First-principles data

| Formula | Case | Functional | Remark | Result |
|---|---|---|---|---|
| gaseous Rh(CNMe) | name: (methyl isocyanide)rhodium | binary-encounter-Bethe (BEB) theory on G0W0 levels//ωB97X-D3(BJ) | not checked against measurements | electron-impact total ionization cross section (TICS) at 50 eV 15.4 Å²; electron-impact total ionization cross section (TICS) at 70 eV 15.9 Å²; electron-impact total ionization cross section (TICS) at 100 eV 15.4 Å²; electron-impact total ionization cross section (TICS) at 200 eV 12.3 Å²; electron-impact total ionization cross section (TICS) at 500 eV 7.28 Å²; electron-impact total ionization cross section (TICS) at 1000 eV 4.43 Å² |
| initially bare Al(110), then modified (added F: 26.7 per nm²) | recoil ejection of F from the surface, kick along the outward normal to the F atom, which has 2 F-Al bonds to the surface and is outermost, 0.90 nm² cell at 0 K | r²SCAN molecular dynamics | this method missed its lab check on differences between elements' cohesive energies; the fragment may still share charge with the slab where its flight was stopped; from the kinematics of one elastic head-on hit from behind, so not a sputtering threshold | minimum incident He ion energy to reach the recoil threshold 15.7 eV; minimum incident Ne ion energy to reach the recoil threshold 9.03 eV; minimum incident Ar ion energy to reach the recoil threshold 10.3 eV; minimum incident Kr ion energy to reach the recoil threshold 15.0 eV; minimum incident Xe ion energy to reach the recoil threshold 20.4 eV; electron energy at which the maximum energy transfer T_max equals the threshold recoil energy 72.9 keV |